| crystal | system | theory | remark | log10 of the equilibrium fractional coverage by the intact molecule, ignoring reactions (250 °C) |
|---|---|---|---|---|
| amorphous WO₃ with an OH density of 4.1 nm⁻², as a model of native W oxide | bis(cyclopentadienyl)dimethylhafnium adsorbed, 1.46 nm² cell, gas at 10 Pa | transition-state theory on rev-vdW-DF2//r²SCAN+rVV10 | not checked against measurements; one patch of a glass that a learned potential made | -6.8 |